{"compound": "4H-SiC (P63mc) with Tl on 1.56% of the C sites (7.6×10²⁰ cm⁻³)", "system": "periodic array of neutral dopants, site beside 4 Si (hexagonal), at the undoped r2SCAN lattice, site symmetry 3m, no spin-orbit coupling", "method": "r2SCAN meta-GGA", "remark": "not checked against measurements; another form is close in energy, and other methods may prefer it", "calculated band center of the majority-spin Tl p states within the gap relative to E_VBM [eV]": 1.33, "calculated bottom of the majority-spin Tl p level in the gap above the valence band edge [eV]": 1.13, "calculated top of the majority-spin-channel Tl p defect band in the gap, referenced to the VBM [eV]": 1.63, "occupation of the majority-spin Tl-p level between the VBM and CBM [%]": 100, "Tl projection of the majority-spin Tl p-like in-gap band [%]": 31}